DFT results

## complex of one oxygen vacancy and 2 fluorine atoms near the interface of amorphous Al₂O₃ on single-layer WSe₂, depth in a-Al₂O₃ = 1.7 Å, relative to interface 1
HSE06+D3(BJ) results
remark: one site in one model; a lower structure may be missing; not checked against measurements
binding energy (positive if bound) relative to 2 separate atoms of interstitial F 4.1 Å into the amorphous Al2O3 (Fermi level at the VBM of monolayer WSe2): 5.73 eV